Crystal; System; Functional; Remark; Activation energy from the adsorbed reactant [eV]; E_a of the reverse step, with the products adsorbed apart as the reference [eV]; Transition-state destabilisation relative to the clean surface, both energies referenced to the gas (positive = less stable) [eV]
CO_ads → C_ads + O_ads on Mo(110) (Br precoverage = 6.2 nm⁻²); slab area 1.12 × 10⁻¹⁴ cm² per cell; rev-vdW-DF2; "this method missed its lab check on clean surfaces' barriers; the barrier may be too high, as the path starts above the reactants' lowest state"; 1.03; 2.52; 0.29